First-principles data

PBE0-D3(BJ)//ωB97X-D3(BJ) gives the gas-phase dissociative electron attachment e⁻ + InMe2(vinyl) → InMe2⁻ + C2H3 (remark: not checked against measurements) an Eth (thermochemical, 0 K) of 1.79 eV.

CCSD(T)//ωB97X-D3(BJ) gives the gas-phase dissociative electron attachment e⁻ + GaMe3(OH2) → GaMe2(OH2) + CH3⁻ (remark: not checked against measurements) an Eth (thermochemical, 0 K) of 3.31 eV.

PBE0-D3(BJ)//ωB97X-D3(BJ) predicts that the reaction PHF2(g) + e⁻ → PHF⁻(g) + F(g) (remark: not checked against measurements) has an Eth (thermochemical, 0 K) of 4.09 eV.

ωB97M-V//ωB97X-D3(BJ) gives the Ge⁻ + N channel of DEA to gaseous GeN (parent molecule: germanium mononitride) (remark: not checked against measurements) an Eth (thermochemical, 0 K) of 2.30 eV.

ωB97M-V//ωB97X-D3(BJ) predicts that dissociative ionization of gas-phase AgCl(CO) by electron impact to give Ag(CO)⁺ + Cl + 2e⁻ (remark: not checked against measurements) has an Eth (thermochemical, 0 K) of 10.58 eV.

CCSD(T)//ωB97X-D3(BJ) predicts that the gas-phase dissociative electron attachment e⁻ + As(tBu) → As⁻ + tBu (remark: not checked against measurements) has an Eth (thermochemical, 0 K) of 1.30 eV.

CCSD(T)//ωB97X-D3(BJ) gives the gas-phase dissociative ionization e⁻ + AlCl2(OMe) → AlCl2 + OCH3⁺ (rearranged) + 2 e⁻ (remark: not checked against measurements) an Eth (thermochemical, 0 K) of 12.07 eV.

r²SCAN-D4//ωB97X-D3(BJ) predicts that the gas-phase dissociative electron attachment e⁻ + GaMe(OAc) → GaMe + OAc⁻ (remark: not checked against measurements) has an Eth (thermochemical, 0 K) of 0.16 eV.

r²SCAN-D4//ωB97X-D3(BJ) gives the gas-phase dissociative electron attachment e⁻ + SnH2(OMe2) → SnH(OMe2) + H⁻ (remark: not checked against measurements) an Eth (thermochemical, 0 K) of 2.00 eV.

r²SCAN-D4//ωB97X-D3(BJ) predicts that the electron-induced dipolar dissociation of gaseous Co(SiH3)(CO)4 into Co(CO)4⁺ and SiH3⁻ (remark: not checked against measurements; the double hybrid and the other functionals disagree; a ground state's spin is unsure) has an Eth (thermochemical, 0 K) of 9.33 eV.

ωB97M-V//ωB97X-D3(BJ) gives the gas-phase dissociative electron attachment e⁻ + H2NO → HNO + H⁻ (remark: not checked against measurements) an Eth (thermochemical, 0 K) of 2.02 eV.

r²SCAN-D4//ωB97X-D3(BJ) gives electron ionization of gaseous RuH2(CO) with neutral loss of RuH2 to leave CO⁺ and 2 free electrons (remark: not checked against measurements) an Eth (thermochemical, 0 K) of 16.66 eV.

B2GP-PLYP-D3(BJ)//ωB97X-D3(BJ) predicts that the gas-phase ion-pair formation e⁻ + Mo(cod)(CO) → Mo(cod)⁻ + CO⁺ + e⁻ (cod: 1,5-cyclooctadiene) (remark: not checked against measurements; a ground state's spin is unsure) has an Eth (thermochemical, 0 K) of 15.36 eV.

B2GP-PLYP-D3(BJ)//ωB97X-D3(BJ) gives the gas-phase dissociative ionization e⁻ + LaCl2(OiPr) → LaCl2⁺ + OiPr + 2 e⁻ (remark: not checked against measurements) an Eth (thermochemical, 0 K) of 11.01 eV.

ωB97M-V//ωB97X-D3(BJ) gives the gas-phase dissociative ionization e⁻ + AlH(nBu) → Al(nBu) + H⁺ + 2 e⁻ (remark: not checked against measurements) an Eth (thermochemical, 0 K) of 15.36 eV.

PBE0-D3(BJ)//ωB97X-D3(BJ) gives the gas-phase dissociative electron attachment e⁻ + SnH2(vinyl) → SnH(vinyl)⁻ + H (remark: not checked against measurements) an Eth (thermochemical, 0 K) of 0.78 eV.

r²SCAN-D4//ωB97X-D3(BJ) predicts that the gas-phase dissociative electron attachment e⁻ + AlMeI → AlI⁻ + CH3 (remark: not checked against measurements) has an Eth (thermochemical, 0 K) of 1.01 eV.

CCSD(T)//ωB97X-D3(BJ) gives the gas-phase dissociative ionization e⁻ + Te(SiMe3)2 → Te(SiMe3)⁺ + SiMe3 + 2 e⁻ (remark: not checked against measurements) an Eth (thermochemical, 0 K) of 10.90 eV.

CCSD(T)//ωB97X-D3(BJ) gives gas-phase S⁺ formation via e⁻ + BaS → Ba + S⁺ + 2e⁻ (remark: not checked against measurements) an Eth (thermochemical, 0 K) of 14.48 eV.

ωB97M-V//ωB97X-D3(BJ) predicts that electron-impact ion-pair formation from gas-phase BiBr3 giving BiBr2⁺ and Br⁻ (remark: not checked against measurements) has an Eth (thermochemical, 0 K) of 7.35 eV.

PBE0-D3(BJ)//ωB97X-D3(BJ) gives the gas-phase ion-pair formation e⁻ + Ga(Me-amd) → Ga⁺ + Me-amd⁻ + e⁻ (Me-amd: N,N'-dimethylacetamidinato) (remark: not checked against measurements) an Eth (thermochemical, 0 K) of 8.03 eV.

r²SCAN-D4//ωB97X-D3(BJ) gives the formation of the CO⁺/PtCl(CO)⁻ ion pair in electron collisions with free PtCl(CO)2 molecules (remark: not checked against measurements) an Eth (thermochemical, 0 K) of 11.57 eV.

r²SCAN-D4//ωB97X-D3(BJ) predicts that the gas-phase dissociative electron attachment e⁻ + SiCpCl2 → SiCl2⁻ + Cp (remark: not checked against measurements) has an Eth (thermochemical, 0 K) of 0.05 eV.

ωB97M-V//ωB97X-D3(BJ) gives the gas-phase DEA reaction GeF3Br + e⁻ → GeF3 + Br⁻ (remark: not checked against measurements) an Eth (thermochemical, 0 K) of 0.06 eV.

ωB97M-V//ωB97X-D3(BJ) predicts that electron-impact ion-pair formation from gas-phase SiH2ClBr giving SiH2Cl⁺ and Br⁻ (remark: not checked against measurements) has an Eth (thermochemical, 0 K) of 8.48 eV.

r²SCAN-D4//ωB97X-D3(BJ) predicts that the gas-phase dissociative ionization e⁻ + Me2S2 → CH3SSCH2 + H⁺ + 2 e⁻ (parent molecule: dimethyl disulfide) (remark: not checked against measurements) has an Eth (thermochemical, 0 K) of 17.43 eV.

ωB97M-V//ωB97X-D3(BJ) predicts that electron ionization of gaseous SiH2(NH2) with neutral loss of SiH2 to leave NH2⁺ and 2 free electrons (remark: not checked against measurements) has an Eth (thermochemical, 0 K) of 14.46 eV.

B2GP-PLYP-D3(BJ)//ωB97X-D3(BJ) gives the gas-phase DEA reaction PH2(NCO) + e⁻ → PH(NCO) + H⁻ (remark: not checked against measurements) an Eth (thermochemical, 0 K) of 2.63 eV.

B2GP-PLYP-D3(BJ)//ωB97X-D3(BJ) gives the SH⁻ + SeH fragmentation channel in DEA to gaseous SeH(SH) (remark: not checked against measurements) an Eth (thermochemical, 0 K) of 0.09 eV.

B2GP-PLYP-D3(BJ)//ωB97X-D3(BJ) predicts that dissociative electron ionization of gaseous Ga(allyl) to the allyl cation, a neutral gallium atom and 2 electrons (remark: not checked against measurements) has an Eth (thermochemical, 0 K) of 10.30 eV.

B2GP-PLYP-D3(BJ)//ωB97X-D3(BJ) gives the ionizing collision of an electron with a free TeCl2 molecule producing TeCl + Cl⁺ + 2e (remark: not checked against measurements) an Eth (thermochemical, 0 K) of 15.35 eV.

ωB97M-V//ωB97X-D3(BJ) predicts that the ionizing collision of an electron with a free GeH3Br molecule producing GeH2Br + H⁺ + 2e (remark: not checked against measurements) has an Eth (thermochemical, 0 K) of 16.90 eV.